Simulation summary

At the SevenNet-0 (machine-learned potential) level, Ag1 Cu1 S3 Th1 [#63] (keeping the KThCuS3 lattice) shows a wavenumber of the lowest-lying optical phonon at the Brillouin zone centre (negative if imaginary) of 16.52 1/cm. At the PBE+D3(BJ) level, Ga4 S1 Se3 [#156] shows a theoretical density of 4.814 g/cm³, a nearest-neighbor distance averaged over all atoms of 2.436 Å, a unit-cell parameter a of 3.727 Å, a c of 15.71 Å and an average Ga-site bond length (4 nearest neighbors) of 2.444 Å. At the PBE+U level, Gd2Si2O7 [C2/m] shows a heat of formation of -3.63 eV per atom. According to PBEsol, CuInSe2 [P-4m2] (at 1 GPa) has a dilatation ΔV/V of -1.512 %. At the PW91 level, Mo3 N4 W1 [#164] (+4.5% (0001) biaxial strain, out-of-plane dimension fixed) shows an electronic density of states near the Fermi level (within about 0.2 eV) of 0.455 states/eV per atom. According to PBE, Cu2 Ni1 Te3 [#187] has a max. atomic spin moment m_s of 0.126 μB. At the PBE+U level, Gd1 Li1 O8 S2 [#118] shows a volume of 14.8 Å³ per atom. At the PBEsol level, S1 Se1 Zn2 [#156] shows a volume of 20.7 Å³ per atom. Measurements on GeBi2Te4 (R-3m) find a formation enthalpy of -114 kJ/mol. At the RPBE level, GeBi2Te4 [R-3m] (remark: doubtful: it includes the strain energy of another functional's geometry) shows a heat of formation of 0.00 eV per atom. According to Stillinger-Weber (force field), Cd5 S2 Se1 Te2 [#119] (+1.2% uniaxial deformation along [001]) has a strain energy E_s of 0.733 meV atom⁻¹ and a tension-positive uniaxial stress of 0.684 GPa. According to WC, Ru2FeV [Fm-3m] has a net spin moment of 1.02 μ_B/atom. At the LDA level, Al1 Ga1 P2 [#156] shows a bulk modulus K of 89 GPa.